Computed values

We ran LC-ωPBE-D3(BJ)/SMD//B3LYP-D4 with no outer waters on the aqueous conversion of [Ni(C6H4O2)(OH)(H2O)3]⁻ (octahedral, triplet, ligand bound by 2 phenolic O) to [Ni(C6H4O2)(OH)(H2O)2]⁻ (square pyramidal, triplet, ligand bound by 2 phenolic O) (balanced by liquid water; ligand, in any protonation state: catecholate) (remark: not checked against measurements) and found that its standard Gibbs energy difference (products − reactants) at 25 °C is -2.2 kJ/mol.